Simulation summary

- CaZnSb2 in C2/m: DFT (r2SCAN) lattice constant a 6.106 Å, lattice constant b 6.110 Å, lattice constant c 11.50 Å
- tetragonal Hf-Rh-Co compound Hf$_{3}$RhCo$_{2}$ in P4/mmm: DFT (r2SCAN) (remark: doubtful) largest spin moment on one atom 1.416 μB
- Pb2SnSSe2 in Imm2: PET-OMAD-S (machine-learned potential) volume 26.8 Å³ per atom
- monoclinic KAgInCl$_{6}$ (potassium silver indium chloride) in C2: hybrid DFT (HSE06) density of states within about 0.2 eV of the Fermi level 0.581 states/eV per atom
- tetragonal ordered Mg$_{0.5}$Zn$_{0.5}$La$_{2}$ in P4/mmm, Mg-site Sn, 1/4 substitution: r²SCAN+D3(BJ)+SOC density of states within about 0.4 eV of the Fermi level 1.150 states/eV per atom
- Hg2SnGeAs2P2 in C2: BEEF-vdW calculated band gap 0.00 eV
- monoclinic Y$_{2}$Ta$_{2}$C$_{3}$ (yttrium tantalum carbide) in C2/m, (001) surface, 10.9-Å-thick slab: DFT (LDA) work function 4.05 eV
- (010) monoclinic Ta-Co-Cu compound Ta$_{2}$Co$_{3}$Cu$_{3}$ surface in Cm, 3.6-Å-thick slab: DFT (PBEsol) surface energy 2.52 J/m²
- rhombohedral Co-Ag-Cu compound Co$_{2}$AgCu$_{4}$ in R3m: DFT (r2SCAN) density of states within about 0.4 eV of the Fermi level 0.481 states/eV per atom, spin polarisation near the Fermi level -44.09 %, largest spin moment on one atom 1.917 μB
- trigonal FrRb$_{2}$Br$_{3}$ (francium rubidium bromide) in P$\bar{3}$m1, (10$\bar{1}$0) surface, 12.8-Å-thick slab: PET-MAD-S 1.6 (machine-learned potential) surface energy 0.27 J/m²
- (100) tetragonal ordered CdSe$_{0.6}$Te$_{0.4}$ surface in I$\bar{4}$m2, 4.4-Å-thick slab: DFT (LDA) ionization energy 5.65 eV
- hexagonal CaPdNi$_{3}$B (calcium palladium nickel boride) in P6/mmm, neutral Pd vacancy, supercell size: 36 atoms: rev-vdW-DF2 density of states within about 0.4 eV of the Fermi level 0.558 states/eV per atom
- monoclinic Pb$_{4}$Sn$_{4}$Se$_{2}$SbTe$_{5}$ in Cm, two solute atoms far from each other: DFT (PBEsol) calculated gap between filled and empty levels 0.000 eV
- orthorhombic NbVSi (niobium vanadium silicide) in Pnma, (001) surface, 7.9-Å-thick slab: DFT (r2SCAN) (remark: doubtful: the average over energy may be far from the value at the Fermi level itself, and can even change the other way) density of states within about 0.2 eV of the Fermi level 0.688 states/eV per atom
- triclinic B₂TeSeS₂ in No. 2: HSE06+D3 hole mass (harmonic mean over directions) 0.778 m_e
- cubic Y-Bi compound Y$_{4}$Bi$_{3}$ in I$\bar{4}$3d, neutral Bi-on-Y antisite, supercell size: 28 atoms: LAK density of states within about 0.4 eV of the Fermi level 0.790 states/eV per atom
- Ta$_{2}$GaC MAX phase in P6$_{3}$/mmc, Ta-site Lu, 1/16 substitution: DFT (PBEsol) density of states within about 0.4 eV of the Fermi level 0.344 states/eV per atom
- hexagonal Y$_{5}$Ge$_{3}$ (yttrium germanide) in P6$_{3}$/mcm, Y-site Bi (8-fold site), 1/20 substitution: r²SCAN+D3(BJ) substitution energy 1.92 eV
- monoclinic InSbTe$_{4}$ in C2/m: DFT (PBEsol) (remark: without LO-TO splitting) highest zone-center phonon 142 cm⁻¹
- corundum-type gallium oxide, Ga-site Au, 1/16 substitution: r²SCAN+D3(BJ)-ATM substitution energy 7.02 eV
- TiSnS3Se, neutral Sn vacancy in a sheet, 36-atom cell: DFT (r2SCAN) height between the outermost atoms 3.384 Å, mean outward shift of the defect site's first shell of neighbours 0.000 Å, largest shift of a host atom 0.911 Å
- triclinic BaAs$_{2}$Te$_{2}$Se$_{6}$ in P$\bar{1}$: DFT (PBEsol) (remark: without LO-TO splitting) highest zone-center phonon 259 cm⁻¹
- rhombohedral Al$_{7}$As$_{6}$Sb in R3m, neutral As vacancy (site 1 of 6), supercell size: 42 atoms: DFT (r2SCAN) (remark: doubtful: the moment doesn't fit the electron count, so bands are partly filled on this k-mesh) calculated gap between filled and empty levels 0.000 eV
- rhombohedral Ba-Ir-Ga compound BaIrGa$_{2}$ in R$\bar{3}$m: hybrid DFT (HSE06) calculated band gap 0.00 eV